Calculated properties

elementary step Si₃H₈(ads) → SiH₃SiHSiH₃(ads) + H(ads) on CsCl-structured RuSi(110) terminated by both Ru and Si, at a trimethylenemethane precoverage of 2.1 nm⁻², 0.97 nm² cell, tmm: trimethylenemethane by optB88-vdW//rev-vdW-DF2 (remark: the same calculation in rev-vdW-DF2 missed its lab check on clean surfaces' barriers; the surface itself rearranges; a bond is so stretched that an adsorbate may be little more than its pieces; the layer rearranges into a higher form than its reference, and a lower one may exist; the barrier may be far too high, as the path may not begin at the reactant's lowest pose) -> transition-state energy relative to the separately adsorbed products 0.68 eV
hexagonal GaN (space group P6₃mc), PKA on the N sublattice, wurtzite-type, 192-atom supercell at 0 K, recoil atom 4-fold coordinated by Ga, launched along [0.11 0.08 -0.19 -1], 10° from head-on with a bonding partner, Ga atom 1.9 Å along the launch line and 0.3 Å off it by r2SCAN molecular dynamics -> peak kinetic energy of any non-PKA atom (32.6 eV recoil) 12.4 eV, peak kinetic energy of any non-PKA atom (35.7 eV recoil) 13.6 eV
monoclinic ZrO2 (space group P21/c), Rh on Zr's site, charge -2, spin 1/2, about C1 symmetry, nucleus: O with 3 Zr at 2.04 to 2.20 Å, 4.63 Å from the atom with the most spin by HSE06 (remark: this charge is never the stable one) -> ¹⁷O HFC principal value Aii (lowest in magnitude) -0.78 MHz, ¹⁷O A-tensor eigenvalue of intermediate magnitude -0.85 MHz, largest-magnitude principal value of the ¹⁷O hyperfine tensor -2.81 MHz, A_iso^core(¹⁷O) 0.47 MHz
tetragonal Ta₄N₅ (space group I4/m), Mg dissolved, chemical potentials bounded by the elemental phases or spontaneous vacancy formation, competing compounds not considered by r2SCAN (remark: not checked against measurements; this route is in doubt) -> equilibrium interstitial diffusion activation energy Q in the Ta-rich limit, measured from its lowest-energy site 4.48 eV, equilibrium interstitial diffusion activation energy Q in the N-rich limit, measured from its lowest-energy site 6.19 eV
a-SiCN:H (21 at.% H, Si₄₆N₃₂C₂₆H₂₈), one Ar atom, at one cell's bottleneck, in a ring of 10 Si, 6 C and 4 N atoms, centred 1.69 Å from the nearest atom of the undisturbed glass, closest contact Ar to H 2.24 Å by transition-state theory on r2SCAN+rVV10 (remark: not checked against measurements; the glass is a bond-switching model; uncertain by an order of magnitude or more; a real film may be far more permeable) -> log_10 of the 25 °C dilute-gas permeability through that cell, expressed in mol s⁻¹ m⁻¹ Pa⁻¹ -28.0, log_10 of the 200 °C dilute-gas permeability through that cell, expressed in mol s⁻¹ m⁻¹ Pa⁻¹ -22.7, log_10 of the 400 °C dilute-gas permeability through that cell, expressed in mol s⁻¹ m⁻¹ Pa⁻¹ -20.0
an N vacancy near the interface of Si3N4 on the polar faces of Al0.25Ga0.75N, 1.5 Å into the amorphous Si3N4 from interface 1, the metal face, (0001), of Al0.25Ga0.75N against Si3N4, at a site bonded to 1 Ga + 2 Si by HISS (remark: one site in one model; the defect moves or rebonds away from this site; not converged with the cell's size; the same calculation in HSE06 missed its lab check) -> Fermi level position above the Al₀.₂₅Ga₀.₇₅N VBM where the stable charge state changes between +1 and -1 3.00 eV
4-atom Ta cluster on CH₃-terminated Si(111), with one CH₃ per top-layer Si atom, putative global minimum, unreacted with the surface by HSE06+D3(BJ)//r2SCAN+rVV10 (remark: the same calculation in r2SCAN+rVV10 missed its lab check; includes a change of depth between the clusters; rests on an intact structure that is metastable against reacting with the surface) -> splitting energy into 2-atom + 2-atom adsorbed clusters 6.48 eV
diamond (C), Zn_C, charge 0, spin 1, about C2v symmetry, nucleus: C with 3 C at 1.48 to 1.51 Å and 1 Zn at 1.78 Å, 2.94 Å from the atom with the most spin, mean of 2 alike by r2SCAN on HSE06 geometries (remark: in a test radical the isotropic part was over 25% off the all-electron value) -> ¹³C isotropic hyperfine parameter a_iso 9.49 MHz, axial component b of the carbon-13 hyperfine tensor (A∥ = a + 2b) 8.11 MHz
Si₃H₈(ads) → SiH₃SiH₂SiH₂(ads) + H(ads) on Si-terminated tetragonal MoSi₂(112), N(CH₃)₂-precovered at 4.0 nm⁻², slab cell with a surface area of 1.24 nm² by optB88-vdW//rev-vdW-DF2 (remark: not checked against measurements) -> energy of reaction with all species adsorbed separately -0.44 eV
α-cristobalite SiO2(101) with 4.9 NH2 per nm², etch step (*O)SiF3 + HF(g) + NH3(g) → *OH + NH3(g) + SiF4(g) (HF breaking the last Si-O back bond, with NH3 as the proton's relay; once the site has reacted with 2 HF), 1.63 nm² cell by r2SCAN+rVV10 (remark: this method missed its lab check on barriers; a better way to the gas may need less; the surface is metastable, as it has a lower form) -> overall reaction barrier, taken as the greatest climb from any state to a later one on the energy profile including desorption 1.94 eV
α-Al₂O₃ (space group R-3c), Si_Al-La_Al, charge +1, atom: O with 1 Si at 1.81 Å and 3 Al at 1.89 to 2.07 Å, 1.8 Å from the defect by PBEsol ΔSCF on r2SCAN geometries (remark: such values missed their lab check) -> O 1s core-level shift relative to the perfect crystal 0.57 eV
the aqueous cleavage of the Si-N bond of Si(OH)2F-NHSiH3 (a cluster model of silicon nitride) by water (helped by NH3), 3 further explicit waters, etchant at 1 mol/L, an alternative to the lowest path found, associative path by ωB97M-V/C-PCM//B3LYP-D4 (remark: this method missed its lab check; a structure keeps a stray imaginary mode; ωB97M-V's Si-N barriers are far below those from measured etch rates) -> largest free energy barrier at 25 °C measured from the reactants or any preceding minimum 37.7 kJ mol⁻¹
tetragonal Ti₂N (space group P4₂/mnm), Brᵢ, other low-energy geometry: Br_N with the ejected host N off-lattice, Br–Ti coordination number 6, Br offset 0.04 Å from the nearest ideal N site by r2SCAN (remark: rough, from a coarse k-mesh) -> defect relaxation volume 20.6 Å3
Si dangling bond (backed by one Ge, one O and one Si) with Sb in place of the Si near the interface of SiO2 on Si0.5Ge0.5(001) strained to Si, depth in Si₀.₅Ge₀.₅ = 0.7 Å, relative to interface 2 by TASK (remark: one site in one model; shallow levels aren't counted) -> stable charge from the valence band maximum to the conduction band minimum of Si₀.₅Ge₀.₅ 0.00 e
thermal ALD of Ni₂Al₃ on Al-terminated Ni₂Al₃(10-11) using Ni(PF₃)₄, Al(CH₃)₃ and H₂ in sequence, doses: 10 Pa for 2 s then 100 Pa for 10 s then 100 Pa for 10 s, with 5 s purges by a mean-field microkinetic model on rev-vdW-DF2 (worse than guessing on published processes) (remark: this model missed its lab check; saturation is unsure, as dense layers rebuild the surface; no growth of Ni2Al3, with solid C favoured; that may be false, as this functional puts deposition too far uphill; the co-reactant alone keeps depositing its own metal) -> net Al gain per ALD cycle at a substrate temperature of 400 °C 0.13 atoms/nm², net Ni gain per ALD cycle at a substrate temperature of 400 °C 0.00 atoms/nm²
second intermediate in the aqueous cleavage of the Si-O bond of SiF3-OSn(OH)3 (a cluster model of a silicate of Sn) by H3PO4, 3 further explicit waters, etchant at 1 mol/L, associative path; at this point: adduct by ωB97M-V/SMD//B3LYP-D4 -> Si–O(leaving group) Wiberg bond index 0.50, central Si atomic charge (IAO) 2.04 e, charge of the departing O atom in the intrinsic atomic orbital basis -0.84 e